DFT-PBEsol predicts that cubic Ni (Fm3̄m) (stretched along [100], otherwise unconstrained) (remark: this method missed its lab check; in PBEsol an instability sets in before the peak) has an ideal tensile strength (first peak of the true stress) of 41.2 GPa and a ratio of the ideal strength to the Young's modulus of 0.221. RPBE gives a perfect crystal of fluorite NiSi2 (uniaxial tension normal to (113) at 0 K, lateral lattice fixed, no shear, minimal cell (slip suppressed)) (remark: not checked against measurements) an ideal tensile strength (the highest normal stress) of 21.0 GPa. RPBE gives an ordered alloy formed by replacing 1 out of every 16 Mo atoms with Zr in Mo (Im3̄m) (uncharged Mo₁₅Zr ordered cell, symmetry Pm-3m, pulled along [100] under uniaxial stress) (remark: not checked against measurements; earlier instabilities weren't tested) an ideal tensile strength (first peak of the true stress) of 24.9 GPa, an engineering tensile strain at the peak stress of 12.5 % and a change in the ideal tensile strength from the pure host's of -9.0 %. DFT-r2SCAN gives the (112)[1-10] symmetric tilt grain boundary in C11b MoSi2 (pulled perpendicular to the grain boundary at fixed cross-section and 0 K, 42-site bicrystal cell, 4.5 Å across at minimum, grains 14 Å thick, energy cutoff of 450 eV) (remark: not checked against measurements; usually a few % past an instability) an ideal tensile strength (the highest normal stress) of 23.5 GPa.